Computed values

| formula | case | functional | remark | result |
|---|---|---|---|---|
| non-crystalline In–Ga–Zn oxide with [In]:[Ga]:[Zn] = 3:2:1 | O atom (bonded to 2 In, 1 Ga and 1 Zn; 3.13 Å from the defect) at an O vacancy holding one H (charge +1; as H on metal; the missing O was bonded to 1 In, 2 Ga and 1 Zn; nearest metals Ga at 1.8 Å, In at 2.0 Å, Ga at 2.6 Å, Zn at 3.1 Å and Ga at 3.2 Å) | r2SCAN meta-GGA | such values missed their lab check; a learned potential made the glass | nuclear quadrupole coupling constant C_Q of ¹⁷O 3.87 MHz; quadrupolar asymmetry parameter η_Q 0.05 |
| amorphous InZnO_x (In/Zn = 2/1) | O atom (bonded to 2 In and 2 Zn at 1.92 to 2.50 Å), melt-quench model no. 5, without defects | HSE06 on r2SCAN geometries | such values missed their lab check; a learned potential made the glass | nuclear quadrupole coupling constant C_Q of ¹⁷O -2.52 MHz |
| amorphous In-Zn oxide (In:Zn = 1:3) | O atom (bonded to 1 In and 3 Zn; 3.62 Å from the defect) at an O vacancy holding one H (charge -1; as H on metal; the missing O was bonded to 3 In and 1 Zn; nearest metals Zn at 1.8 Å, In at 1.9 Å, Zn at 2.0 Å, In at 2.8 Å and In at 3.7 Å) | r2SCAN meta-GGA | such values missed their lab check; a learned potential made the glass; it may ionize in a larger cell; metals trap two of the electrons, and in HSE06 such forms are almost never as stable as charge +1; includes a lasting rearrangement of the glass | nuclear quadrupole coupling constant C_Q of ¹⁷O 1.85 MHz; quadrupolar asymmetry parameter η_Q 0.58 |
| a-InGaZnO4 obtained at a quenching rate of 3 K ps⁻¹ | O atom (bonded to 1 In and 3 Zn at 1.89 to 2.21 Å), melt-quench model no. 6, without defects | r2SCAN meta-GGA | such values missed their lab check; a learned potential made the glass | nuclear quadrupole coupling constant C_Q of ¹⁷O -1.66 MHz; quadrupolar asymmetry parameter η_Q 0.46 |
| amorphous Ga-Zn oxide (Ga:Zn = 5:1) | O atom (bonded to 2 Ga and 1 Zn; 3.21 Å from the defect) (the lower in coupling of 2 such) at an O vacancy holding one H (charge -1; as H on metal; the missing O was bonded to 3 Ga; nearest metals Ga at 1.6 Å, Ga at 1.7 Å, Ga at 2.1 Å, Ga at 3.2 Å and Ga at 3.6 Å) | HSE06 on r2SCAN geometries | such values missed their lab check; a learned potential made the glass; metals trap two of the electrons | nuclear quadrupole coupling constant C_Q of ¹⁷O 5.48 MHz |
| amorphous Ga2O3 | O atom (bonded to 3 Ga; 3.50 Å from the defect) at interstitial H (charge -1; as a hydroxyl; nearest metals Ga at 2.5 Å, Ga at 2.6 Å, Ga at 3.1 Å, Ga at 3.1 Å and Ga at 3.2 Å) | r2SCAN meta-GGA | such values missed their lab check; a learned potential made the glass; metals trap two of the electrons; includes a lasting rearrangement of the glass | nuclear quadrupole coupling constant C_Q of ¹⁷O 5.34 MHz; quadrupolar asymmetry parameter η_Q 0.35 |
| amorphous In-Zn oxide (In:Zn = 1:2) | O atom (of a hydroxyl; neighbours In at 2.15 Å (which has 6 O), In at 2.16 Å (5 O); H at 1.005 Å; 1.01 Å from the defect) at interstitial H (charge +1; as a hydroxyl; nearest metals Zn at 2.2 Å, In at 2.5 Å, In at 2.7 Å, Zn at 2.8 Å and Zn at 2.9 Å) | r2SCAN meta-GGA | such values missed their lab check; a learned potential made the glass | nuclear quadrupole coupling constant C_Q of ¹⁷O 5.15 MHz; quadrupolar asymmetry parameter η_Q 0.68 |
| non-crystalline In–Ga–Zn oxide with [In]:[Ga]:[Zn] = 1:4:1 | O atom (bonded to 2 In, 1 Ga and 1 Zn at 1.91 to 2.24 Å), melt-quench model no. 7, without defects | r2SCAN meta-GGA | such values missed their lab check; a learned potential made the glass | nuclear quadrupole coupling constant C_Q of ¹⁷O -2.32 MHz; quadrupolar asymmetry parameter η_Q 0.60 |
| amorphous InGaO_x (In/Ga = 1/5) | O atom (bonded to 3 Ga; 2.70 Å from the defect) at an O vacancy holding one H (charge +1; as H on metal; the missing O was bonded to 3 Ga; nearest metals Ga at 1.9 Å, Ga at 2.2 Å, Ga at 2.5 Å, Ga at 3.4 Å and Ga at 3.4 Å) | HSE06 on r2SCAN geometries | such values missed their lab check; a learned potential made the glass; includes a lasting rearrangement of the glass | nuclear quadrupole coupling constant C_Q of ¹⁷O 5.67 MHz |
| non-crystalline In–Ga–Zn oxide with [In]:[Ga]:[Zn] = 5:1:6 | O atom (bonded to 2 In and 1 Zn; 3.66 Å from the defect) at interstitial H (charge +1; as a hydroxyl; nearest metals Zn at 2.4 Å, Zn at 2.4 Å, In at 2.6 Å, Ga at 2.7 Å and In at 2.9 Å) | LAK on r2SCAN geometries | such values missed their lab check; a learned potential made the glass | nuclear quadrupole coupling constant C_Q of ¹⁷O 3.91 MHz |
| amorphous GaZnO_x (Ga/Zn = 1/2) | O atom (bonded to 1 Ga and 3 Zn; 1.85 Å from the defect) at interstitial H (charge +1; as a hydroxyl; nearest metals Ga at 2.4 Å, Zn at 2.5 Å, Zn at 2.5 Å, Zn at 2.7 Å and Zn at 2.7 Å) | r2SCAN meta-GGA | such values missed their lab check; a learned potential made the glass; includes a lasting rearrangement of the glass; the sign means little, as η is near 1 | nuclear quadrupole coupling constant C_Q of ¹⁷O -3.01 MHz; quadrupolar asymmetry parameter η_Q 0.99 |
| amorphous GaZnO_x (Ga/Zn = 1/5) | O atom (bonded to 3 Ga; 2.80 Å from the defect) at an O vacancy holding two H (charge +2; as one H on metal and a hydroxyl; the missing O was bonded to 2 Ga and 1 Zn; nearest metals Ga at 1.7 Å, Zn at 2.0 Å, Ga at 2.9 Å, Zn at 3.0 Å and Ga at 3.3 Å) | r2SCAN meta-GGA | such values missed their lab check; a learned potential made the glass | nuclear quadrupole coupling constant C_Q of ¹⁷O 5.15 MHz; quadrupolar asymmetry parameter η_Q 0.82 |
| amorphous Ga-Zn oxide (Ga:Zn = 1:1) | O atom (bonded to 2 Ga and 1 Zn; 3.32 Å from the defect) at interstitial H (charge +1; as a hydroxyl; nearest metals Ga at 2.4 Å, Ga at 2.5 Å, Zn at 2.8 Å, Zn at 2.8 Å and Ga at 3.0 Å) | LAK on r2SCAN geometries | such values missed their lab check; a learned potential made the glass | nuclear quadrupole coupling constant C_Q of ¹⁷O 5.39 MHz |
| non-crystalline In–Ga–Zn oxide with [In]:[Ga]:[Zn] = 2:1:3 | O atom (bonded to 1 Ga and 3 Zn at 1.87 to 2.13 Å), melt-quench model no. 5, without defects | HSE06 on r2SCAN geometries | such values missed their lab check; a learned potential made the glass | nuclear quadrupole coupling constant C_Q of ¹⁷O -3.16 MHz |
| non-crystalline In–Ga–Zn oxide with [In]:[Ga]:[Zn] = 4:2:3 | O atom (bonded to 1 In and 2 Zn; to 2 In and 2 Zn without the defect; 3.04 Å from the defect) at an O vacancy holding one H (charge -1; as H on metal; the missing O was bonded to 3 In and 1 Zn; nearest metals In at 2.0 Å, In at 2.0 Å, Zn at 2.3 Å, In at 2.7 Å and Zn at 3.2 Å) | LAK on r2SCAN geometries | such values missed their lab check; a learned potential made the glass; it may ionize in a larger cell; metals trap two of the electrons, and in HSE06 such forms are almost never as stable as charge +1 | nuclear quadrupole coupling constant C_Q of ¹⁷O 2.97 MHz |
| amorphous In-Ga-Zn oxide (In:Ga:Zn = 4:1:1) | O atom (bonded to 3 In; 2.63 Å from the defect) at an O vacancy holding one H (charge -1; as H on metal; the missing O was bonded to 1 In and 2 Ga; nearest metals Ga at 1.6 Å, In at 1.7 Å, Ga at 2.1 Å, In at 3.5 Å and In at 3.6 Å) | r2SCAN meta-GGA | such values missed their lab check; a learned potential made the glass; it may ionize in a larger cell; metals trap two of the electrons, and in HSE06 such forms are almost never as stable as charge +1 | nuclear quadrupole coupling constant C_Q of ¹⁷O 4.77 MHz; quadrupolar asymmetry parameter η_Q 0.40 |
| non-crystalline In–Ga–Zn oxide with [In]:[Ga]:[Zn] = 5:1:3 | O atom (bonded to 1 In and 3 Zn; 3.35 Å from the defect) at interstitial H (charge +1; as a hydroxyl; nearest metals In at 2.5 Å, In at 2.6 Å, Zn at 2.6 Å, In at 2.7 Å and Zn at 2.7 Å) | LAK on r2SCAN geometries | such values missed their lab check; a learned potential made the glass | nuclear quadrupole coupling constant C_Q of ¹⁷O 2.67 MHz |
| amorphous InGaO_x (In/Ga = 1/2) | O atom (bonded to 2 In and 1 Ga; 2.80 Å from the defect) at an O vacancy holding one H (charge +1; as H on metal; the missing O was bonded to 3 Ga; nearest metals Ga at 1.6 Å, Ga at 2.8 Å, Ga at 2.9 Å, In at 3.1 Å and Ga at 3.5 Å) | LAK on r2SCAN geometries | such values missed their lab check; a learned potential made the glass; the sign means little, as η is near 1 | nuclear quadrupole coupling constant C_Q of ¹⁷O -3.82 MHz |
| non-crystalline In–Ga–Zn oxide with [In]:[Ga]:[Zn] = 1:3:6 | O atom (bonded to 1 In and 3 Zn; 3.77 Å from the defect) at interstitial H (charge +1; as a hydroxyl; nearest metals Zn at 2.3 Å, Zn at 2.4 Å, Zn at 2.5 Å, Ga at 2.8 Å and Zn at 2.8 Å) | HSE06 on r2SCAN geometries | such values missed their lab check; a learned potential made the glass | nuclear quadrupole coupling constant C_Q of ¹⁷O 4.73 MHz |
| amorphous In-Zn oxide (In:Zn = 1:1) | O atom (bonded to 2 In and 2 Zn at 1.90 to 2.21 Å), defect-free, quenched sample 5 | HSE06 on r2SCAN geometries | such values missed their lab check; a learned potential made the glass | nuclear quadrupole coupling constant C_Q of ¹⁷O -1.34 MHz |
| amorphous InGaO_x (In/Ga = 2/1) | O atom (bonded to 2 In and 1 Ga; 2.91 Å from the defect) at an O vacancy (charge +2; the missing O was bonded to 3 In; nearest metals In at 2.3 Å, In at 2.6 Å, Ga at 2.9 Å, In at 3.3 Å and Ga at 3.4 Å) | r2SCAN meta-GGA | such values missed their lab check; a learned potential made the glass; the sign means little, as η is near 1 | nuclear quadrupole coupling constant C_Q of ¹⁷O -4.93 MHz; quadrupolar asymmetry parameter η_Q 0.93 |
| non-crystalline In–Ga–Zn oxide with [In]:[Ga]:[Zn] = 1:1:2 | O atom (bonded to 2 In, 1 Ga and 1 Zn; 3.97 Å from the defect) at interstitial H (charge +1; as a hydroxyl; nearest metals Zn at 2.3 Å, Zn at 2.4 Å, Ga at 2.8 Å, Zn at 3.1 Å and Ga at 3.2 Å) | HSE06 on r2SCAN geometries | such values missed their lab check; a learned potential made the glass | nuclear quadrupole coupling constant C_Q of ¹⁷O -2.01 MHz |
| amorphous In-Zn oxide (In:Zn = 5:1) | O atom (bonded to 3 In and 1 Zn; to 4 In without the defect; 3.36 Å from the defect) at interstitial H (charge -1; as a hydroxyl; nearest metals In at 2.6 Å, In at 2.7 Å, In at 2.7 Å, In at 3.0 Å and In at 3.1 Å) | r2SCAN meta-GGA | such values missed their lab check; a learned potential made the glass; it may ionize in a larger cell; metals trap two of the electrons, and in HSE06 such forms are almost never as stable as charge +1; includes a lasting rearrangement of the glass | nuclear quadrupole coupling constant C_Q of ¹⁷O -1.73 MHz; quadrupolar asymmetry parameter η_Q 0.59 |
| non-crystalline In–Ga–Zn oxide with [In]:[Ga]:[Zn] = 2:3:1 | O atom (bonded to 3 Ga; 3.24 Å from the defect) at an O vacancy (charge +2; the missing O was bonded to 2 In, 1 Ga and 1 Zn; nearest metals In at 2.0 Å, Zn at 2.0 Å, In at 2.4 Å, Ga at 2.6 Å and Ga at 3.6 Å) | LAK on r2SCAN geometries | such values missed their lab check; a learned potential made the glass | nuclear quadrupole coupling constant C_Q of ¹⁷O 5.15 MHz |